{"formula": "HCHO(ads) → HCO(ads) + H(ads) on Ru(0001) at a PF3 precoverage of 2.9 nm⁻²", "case": "slab area 1.02 × 10⁻¹⁴ cm² per cell", "xc": "harmonic transition-state theory on optB88-vdW//rev-vdW-DF2", "remark": "the same calculation in rev-vdW-DF2 missed its lab check on clean surfaces' barriers; any barrier to entering the layer is left out", "log10 of the reaction probability per collision from the gas (300 °C, if the layer doesn't block it)": 0.0}
{"formula": "the reaction HI* → H* + I* on Rh(111) precovered with 7.0 Cl per nm²", "case": "1.01 nm² cell", "xc": "harmonic transition-state theory on r2SCAN+rVV10//rev-vdW-DF2", "remark": "the same calculation in rev-vdW-DF2 missed its lab check on clean surfaces' barriers; any barrier to entering the layer is left out; the slab's lower magnetic state isn't used", "log10 of the reaction probability per collision from the gas (300 °C, if the layer doesn't block it)": -0.3}
{"formula": "reaction CH3CH2OH* → CH2CH2OH* + H* on Mo(110) with 1.1 toluene per nm² preadsorbed", "case": "slab area 1.75 × 10⁻¹⁴ cm² per cell", "xc": "harmonic transition-state theory on r2SCAN+rVV10//rev-vdW-DF2", "remark": "the same calculation in rev-vdW-DF2 missed its lab check on clean surfaces' barriers; any barrier to entering the layer is left out", "log10 of the reaction probability per collision from the gas (300 °C, if the layer doesn't block it)": -1.9}